{"formula": "(11-20) ordered Ga₀.₂₅Al₀.₇₅P₀.₂₅Sb₀.₇₅ surface", "sg": "R3m", "case": "8.5-Å-thick slab", "xc": "HSE03+SOC", "remark": "doubtful: this k-mesh is coarse for a metal", "ionization energy [eV]": 5.2}
{"formula": "(1 0 0) BiCuS₂ surface", "sg": "Fdd2", "case": "7.6-Å-thick slab", "xc": "optB88-vdW", "ionization energy [eV]": 4.6}
{"formula": "(1 0 0) PdCa₂H₄ surface", "sg": "I4/mmm", "case": "7.0-Å-thick slab", "xc": "HSEsol", "ionization energy [eV]": 3.5}
{"formula": "(1 0 0) ordered In₀.₆Al₀.₄Sb surface", "sg": "I-4m2", "case": "9.0-Å-thick slab", "xc": "r2SCAN meta-GGA", "ionization energy [eV]": 4.8}
{"formula": "Sr4SSe3", "sg": "P2/c", "case": "(010) surface, 8.7 Å film", "xc": "GGA-PBEsol", "ionization energy [eV]": 4.2}
{"formula": "InLuI₆", "sg": "C2", "case": "free-standing 2D crystal, 2L", "xc": "PBEsol+D3", "ionization energy [eV]": 6.2}
{"formula": "(1 0 0) ordered Ga₀.₂Al₀.₈As₀.₈Sb₀.₂ surface", "sg": "I-4m2", "case": "8.2-Å-thick slab", "xc": "SCAN+rVV10", "ionization energy [eV]": 5.2}
{"formula": "(1 0 0) Na₂KP surface", "sg": "Pmmn", "case": "14.7-Å-thick slab", "xc": "HSE06 hybrid DFT", "ionization energy [eV]": 3.4}
{"formula": "ordered Hf₀.₆Zr₀.₄S₁.₈Te₀.₂", "sg": "Cm", "case": "free-standing 2D crystal, 1-layer", "xc": "TM", "remark": "doubtful", "ionization energy [eV]": 5.3}
{"formula": "SnHfO₄", "case": "(001) thin film, film thickness ~10 Å, plane indexed on the ordered lattice, S replacing the outermost O atoms", "xc": "r2SCAN meta-GGA", "ionization energy [eV]": 7.0}
{"formula": "ZrSe2I2", "sg": "C2/m", "case": "sheet, 2 layers", "xc": "DFT-LDA", "ionization energy [eV]": 5.9}
{"formula": "(11-20) BiKSeTe surface", "sg": "R3m", "case": "6.6-Å-thick slab", "xc": "DFT-LDA", "ionization energy [eV]": 4.6}
{"formula": "Cs2GeCl5Br", "sg": "I4mm", "case": "(100) surface, 14.7 Å film", "xc": "HSE06 hybrid DFT", "ionization energy [eV]": 7.6}
{"formula": "Mo4Te5Se2S", "case": "sheet", "xc": "r2SCAN meta-GGA", "remark": "doubtful", "ionization energy [eV]": 5.1}
{"formula": "(1 0 0) ordered MgS₀.₈Se₀.₂ surface", "sg": "I4/mmm", "case": "5.6-Å-thick slab", "xc": "rSCAN", "ionization energy [eV]": 4.2}
{"formula": "AgOF", "case": "(010) film, about 10 Å thick (on the ordered crystal's own axes), with Au for the outermost Ag", "xc": "HSE06 hybrid DFT", "ionization energy [eV]": 6.7}
{"formula": "(0 0 1) ordered Ge₀.₂Si₀.₈ surface", "sg": "I4₁/amd", "case": "hydrogen-terminated film, 13.7 Å thick", "xc": "r2SCAN meta-GGA", "ionization energy [eV]": 5.0}
{"formula": "(1 0 0) ordered In₀.₆Ga₀.₄P surface", "sg": "C2", "case": "13.5-Å-thick slab", "xc": "GGA-PBEsol", "ionization energy [eV]": 4.7}
{"formula": "(10-10) ordered Cs₀.₅K₀.₅NaTe surface", "sg": "P-3m1", "case": "13.9-Å-thick slab", "xc": "GGA-PBEsol", "ionization energy [eV]": 4.1}
{"formula": "(11-20) ordered Mg₀.₅Cd₀.₅S surface", "sg": "R3m", "case": "8.1-Å-thick slab", "xc": "TASK", "ionization energy [eV]": 6.4}
{"formula": "(0 1 0) ordered Mg₀.₂₅Zn₀.₇₅S surface", "sg": "Cm", "case": "5.8-Å-thick slab", "xc": "GGA-PBEsol", "ionization energy [eV]": 6.2}
{"formula": "AlGaBaTe₄", "case": "(100) thin film, film thickness ~8 Å, plane indexed on the ordered lattice, S replacing the outermost Te atoms", "xc": "r2SCAN meta-GGA", "ionization energy [eV]": 5.7}
{"formula": "orthorhombic copper metagermanate", "case": "free-standing 2D crystal, 2L", "xc": "LDA+U", "remark": "not the ground state", "ionization energy [eV]": 7.2}
{"formula": "YScIn2N4", "sg": "I-4m2", "case": "(100) surface, 7.1 Å film", "xc": "vdW-DF3-opt1", "ionization energy [eV]": 4.1}